DFT results

Calculations on the Σ51 (117)[1-10] symmetric tilt grain boundary in rock-salt MgO with r²SCAN yield a nearest-neighbor Mg-Mg distance of 2.69 Å, a minimum Mg-O distance of 1.81 Å and a nearest-neighbor O-O distance of 2.75 Å.